Calculated properties

HfLi₂Na₂O₄ in C2/m; vdW-DF-cx; computed maximum gap around the Fermi energy: 3.425 eV; computed energy gap between occupied and unoccupied states: 3.425 eV
(001) FeV₁₁ surface in Immm, 12.4 Å film; HSE06; vacuum work function: 5.00 eV
MoNbSi₂C₄ in P3m1, Al at the Mo position (Al(Mo)), 1 in 4; LDA; electronic density of states near the Fermi level (within about 0.4 eV): 0.431 states/eV per atom
GaAlGe₂S₆ in P312; HSE06+D3; computed electronic band gap: 2.27 eV
(110) Pb₃Li₈ surface in C2/m, 8.1 Å film; r²SCAN; surface energy γ: 0.81 J/m2
Ta2AlC MAX phase in P63/mmc, (11-20) surface, 6.1 Å film; HSE06 (remark: doubtful: it includes the strain energy of another functional's geometry); surface energy γ: 3.01 J/m2
ilmenite-type zinc metatitanate, Ni at the Zn position (Ni(Zn)), 25% Ni; PBEsol+DMFT; largest local d moment surviving at long times in the paramagnet: 1.856 μB; largest instantaneous d-shell magnetic moment: 1.899 μB
SnGe2SiTe5S3 in P1; SCAN+rVV10 (remark: doubtful: it includes the strain energy of another functional's geometry); ΔE_mix vs. P-4 SnGe₂SiTe₈ and P-4 SnGe₂SiS₈: 12.14 meV atom⁻¹
BiAsTe₃ in P2₁/m; MS-B86bl; directionally averaged hole effective mass (harmonic mean): 0.470 m0
SnInSe₃ in P-31m, 2D sheet, 1 layer; HSE06+D3; computed electronic band gap: 1.63 eV
CdSrCs₂As₂ in P-4m2; PBEsol; bulk modulus: 22 GPa
MgCa₂Te₃ in Immm; HSE06+BSE; median photon energy hν for optical transitions: 4.639 eV
(110) MoV₂Nb surface in P4/mmm, 4.3 Å film; PBEsol; surface energy γ: 2.68 J/m2
(10-10) AgDySi surface in P-62m, 6.0 Å film; PBEsol; vacuum work function: 3.04 eV
BiCuAu₅ in P4/mmm, Ag at the Cu position (Ag(Cu)), 1 in 4; HSE06; substitution energy E_sub: 0.08 eV
Ti₃SiO₈ in P2/m, Pd at the Si position (Pd(Si)), 1 in 4; PET-OMat-S (machine-learned potential); substitution energy E_sub: 6.18 eV
zinc monoxide in R3m, neutral Zn vacancy defect (Vac(Zn)) (site 2 of 3), 24-atom cell; PBEsol (remark: doubtful: the moment doesn't fit the electron count, so bands are partly filled on this k-mesh); computed maximum gap around the Fermi energy: 0.920 eV; computed energy gap between occupied and unoccupied states: 0.000 eV; vs lab value: undoped ZnO (P63mc): band gap 3.37 eV (300 K)
Ag₅Pt₄ in I4/mmm, neutral Ag-on-Pt antisite (Ag(Pt)), 27-atom cell, Ag-rich; r²SCAN; defect formation enthalpy ΔHf: -0.20 eV
InAgZr₆ in Pm-3, neutral Ag vacancy defect (Vac(Ag)), 32-atom cell; HSE06; electronic density of states near the Fermi level (within about 0.4 eV): 0.813 states/eV per atom
AuCuIn in I4mm; r²SCAN; unit-cell edge length a: 3.464 angstrom; c-axis length: 8.539 angstrom; theoretical density: 12.17 g/cm^3; mean NN distance: 2.773 angstrom; min. internuclear distance: 2.766 angstrom
GaCrF₄ in C2/c, Si at the Ga position (Si(Ga)), 1 in 6; r²SCAN; unit-cell edge length a: 12.99 angstrom; cell length b: 4.911 angstrom; c-axis length: 5.399 angstrom; doped-site bond distance d_avg, averaged over the 4 nearest neighbours: 1.981 angstrom; ΔV_atom/V_atom: 2.305 %
PdAu4In2 in Cmmm, neutral In-on-Au antisite (site 2 of 2), 28-atom cell, from the pure elements; MACE-MPA-0 (machine-learned potential); defect formation enthalpy ΔHf: 0.03 eV
Al₄N₂PAs in R3m, neutral P-on-As antisite (P(As)), 32-atom cell; v2-sregTM; electronic density of states near the Fermi level (within about 0.4 eV): 0.081 states/eV per atom
Ga₃CuIr₄La₂ in P-4m2, neutral Cu interstitial (Cuᵢ), 30-atom cell, from the pure elements; r²SCAN; defect formation enthalpy ΔHf: 1.42 eV